formula, symmetry, functional, result
sulvanite-type Cu3TaSe4, -, r2SCAN+rVV10, elongation of the equilibrium shape 1; flatness of the equilibrium shape 1; share of the equilibrium shape on its main form of face 74 %; mean surface energy of the equilibrium shape 0.642 J/m²; formation energy of a 5 nm particle -0.446 eV per atom
Tm4Zr3O12, P-1, r²SCAN, shear modulus 84 GPa; Young's modulus 219 GPa
SrYAl3O7, Cmm2, r²SCAN, bulk modulus 119 GPa
CaMnZr2O6(01-12) surface, R3, r2SCAN+U, adsorption energy of NH3 on a metal or metalloid ion -1.27 eV